- Cu (copper) (Fm-3m, cubic), magnesium impurity atom on the (111) facet, 12.4 Å terraces separated by type-A steps on unreconstructed (557), with one Mg atom adsorbed in a threefold fcc terrace hollow for every 7.6 Å of step: DFT-PBEsol height above the unrelaxed terrace 1.99 Å, shortest Mg-Cu distance 2.53 Å
- Al (aluminium) (Fm-3m, cubic), H atom adsorption on the (111) surface, H in a mid-terrace hcp site on unreconstructed vicinal (332), coordinated to 3 terrace Al, close-packed B-type steps (triangular microfacet), terrace width 13.1 Å, one H per 8.5 Å of step: DFT-PBEsol height above the unrelaxed terrace 1.12 Å, shortest H-Al distance 1.91 Å